Computed values

compound; symmetry; case; method; remark; result
Hg3SSeTe; Imm2, no. 44; -; PET-OMat-S (machine-learned potential); -; lowest ω_opt(Γ) (< 0 if imaginary) -48.84 cm-1
Tl2CdSnTe4; I-42m, no. 121; -; DFT (PBE); -; formation energy per atom -0.31 eV atom⁻¹
Fe2Ni; Fd-3m, no. 227; -; EAM (force field); -; mean atomic volume 11.1 Å³/atom
CoNiSi4; R-3m; +1.5% uniaxial strain along [0001]; GFN1-xTB (tight binding); -; mean atomic volume 14.3 Å³/atom
In2SeS; R3m, no. 160; -; PET-OMat-S+D3(BJ) (machine-learned potential); -; bulk modulus B 28 GPa
Mg2SnSiO6; R3, no. 146; -; MACE-MPA-0 (machine-learned potential); without LO-TO splitting; ω_max(Γ) 679 cm-1
TaSi; P6_3/mmc, no. 194; -; DFT-LDA; -; average DOS within approximately ±0.2 eV of the Fermi level 0.815 states/eV per atom
MgPb3; Pm-3m, no. 221; on the lattice of MgIn3; DFT (PBEsol); -; lowest ω_opt(Γ) (< 0 if imaginary) 56.40 cm-1
VSSe; P-6m2, no. 187; -1% biaxial strain in the (0001) plane; DFT (PBE); -; magnetic moment 0.22 Bohr magnetons per atom
ScTaO4; I-4m2; on the lattice of YTaO4; DFT (PBE); -; calculated bandgap energy 2.58 eV
HgZnSbI; P3m1; on the lattice of HgZnAsI; PBE+D3(BJ); without LO-TO splitting; ω_max(Γ) 266 cm-1
GaN; -; +3.6% biaxial strain in the (0001) plane, other dimensions held; SevenNet-0 (machine-learned potential); -; "strain-induced change in total energy 39.04 meV atom⁻¹; ⟨σ_∥⟩ (tension positive) 13.65 GPa"